Simulation summary

## Sr2PO3N in No. 62, oxygen-site carbon, position 8d, fractional coordinates 0.23, 0.53, 0.33, growth limit with the lowest E_form for this defect
r²SCAN with HSE06 band edges results
formation energy with Fermi level at valence band top (charge +2): 1.02 eV
formation energy with Fermi level at valence band top (charge +1): 1.98 eV
formation energy with Fermi level at valence band top (charge 0): 3.94 eV
formation energy with Fermi level at valence band top (charge -1): 6.00 eV
formation energy with Fermi level at valence band top (charge -2): 9.14 eV

## LaZnSbO in P4/nmm, Li on Zn's site, in the growth that favours it most
r²SCAN with HSE06 band edges results
remark: Its formation energy is below zero at every Fermi level, so either the crystal takes up this defect in bulk, or a competing phase that would limit it isn't listed
formation energy with Fermi level at valence band top (charge 0): -0.14 eV
formation energy with Fermi level at valence band top (charge -1): -0.13 eV

## β-gallium oxide, gallium-site magnesium, 4i, frac. coords. 0.34 0 0.19, growth conditions minimizing the defect's E_form
r²SCAN with HSE06 band edges results
remark: further charges may be stable
formation energy with Fermi level at valence band top (charge +1): 2.18 eV
formation energy with Fermi level at valence band top (charge 0): 1.83 eV
formation energy with Fermi level at valence band top (charge -1): 3.10 eV

## Sr3AlP3 in Cmce, Al on P's site, site 8f at 0 0.21 0.4, in the growth that favours it most
r²SCAN+rVV10 with HSE06 band edges results
formation energy with Fermi level at valence band top (charge +4): -0.01 eV
formation energy with Fermi level at valence band top (charge +3): 0.07 eV
formation energy with Fermi level at valence band top (charge +1): 1.29 eV
formation energy with Fermi level at valence band top (charge 0): 2.04 eV
formation energy with Fermi level at valence band top (charge -1): 3.27 eV
formation energy with Fermi level at valence band top (charge -2): 5.37 eV

## Bi2Te2O5(TeO3)2 in No. 14, tellurium-site antimony, 4e site at (0.18, 0.64, 0.07), most favorable growth conditions for the defect
r²SCAN with HSE06 band edges results
formation energy with Fermi level at valence band top (charge +1): -0.60 eV
formation energy with Fermi level at valence band top (charge -1): 2.85 eV

## TiAs2O7 in C2/c, Ti vacancy, in the growth that favours it most
r²SCAN with HSE06 band edges results
remark: further charges may be stable
formation energy with Fermi level at valence band top (charge -4): 17.63 eV

## SrCa2Se3 in No. 164, selenium-site bromine, 1b site (0, 0, 0.5), under growth conditions most favorable to the defect
r²SCAN+rVV10 with HSE06 band edges results
formation energy with Fermi level at valence band top (charge +1): -2.69 eV
formation energy with Fermi level at valence band top (charge 0): 0.23 eV

## Cu2HgSiTe3Se in No. 8, silicon monovacancy, under the most favorable growth conditions for the defect
r²SCAN+rVV10 with HSE06 band edges results
remark: further charges may be stable
formation energy with Fermi level at valence band top (charge +2): 1.74 eV
formation energy with Fermi level at valence band top (charge +1): 2.29 eV
formation energy with Fermi level at valence band top (charge 0): 1.85 eV
formation energy with Fermi level at valence band top (charge -1): 2.65 eV
formation energy with Fermi level at valence band top (charge -3): 3.81 eV

## AuGeAs in No. 5, arsenic-site phosphorus, under the most favorable growth conditions for the defect
r²SCAN with HSE06 band edges results
formation energy with Fermi level at valence band top (charge 0): 0.20 eV

## CdGeAsP in No. 9, interstitial hydrogen, under the most favorable growth conditions for the defect
r²SCAN with HSE06 band edges results
remark: further charges may be stable
formation energy with Fermi level at valence band top (charge +1): 0.86 eV
formation energy with Fermi level at valence band top (charge -1): 2.77 eV

## BaZnPF in No. 129, barium monovacancy, under the most favorable growth conditions for the defect
r²SCAN with HSE06 band edges results
formation energy with Fermi level at valence band top (charge 0): 3.30 eV
formation energy with Fermi level at valence band top (charge -1): 3.35 eV
formation energy with Fermi level at valence band top (charge -2): 3.54 eV

## SrCa2O3 in P-3m1, Li on Sr's site, in the growth that favours it most
r²SCAN with HSE06 band edges results
remark: further charges may be stable
formation energy with Fermi level at valence band top (charge +1): 1.59 eV
formation energy with Fermi level at valence band top (charge 0): 1.35 eV
formation energy with Fermi level at valence band top (charge -1): 2.27 eV

## Ag2HgGeS4 in No. 7, interstitial hydrogen, under the most favorable growth conditions for the defect
r²SCAN with HSE06 band edges results
formation energy with Fermi level at valence band top (charge +1): 0.02 eV
formation energy with Fermi level at valence band top (charge 0): 1.54 eV
formation energy with Fermi level at valence band top (charge -1): 3.34 eV

## HgInAsSe in No. 160, selenium-site fluorine, under the most favorable growth conditions for the defect
r²SCAN+rVV10 with HSE06 band edges results
formation energy with Fermi level at valence band top (charge +1): 0.54 eV
formation energy with Fermi level at valence band top (charge 0): 0.74 eV

## tetragonal strontium hafnate in No. 140, oxygen monovacancy, Wyckoff site 4a, (x, y, z) = (0, 0, 0.25), atomic chemical potentials minimizing the defect formation energy
r²SCAN with HSE06 band edges results
remark: further charges may be stable; The perfect crystal gains by a distortion that a defect or a carrier set off in another calculation, so it is probably unstable at 0 K, and these numbers are for the undistorted form
formation energy with Fermi level at valence band top (charge +2): -6.75 eV
formation energy with Fermi level at valence band top (charge +1): -3.28 eV
formation energy with Fermi level at valence band top (charge 0): 0.99 eV

## zinc-blende GaAs in F-43m, Bi on Ga's site, in the growth that favours it most
r²SCAN with HSE06 band edges results
remark: further charges may be stable
formation energy with Fermi level at valence band top (charge +2): 0.85 eV
formation energy with Fermi level at valence band top (charge +1): 1.07 eV
formation energy with Fermi level at valence band top (charge 0): 1.81 eV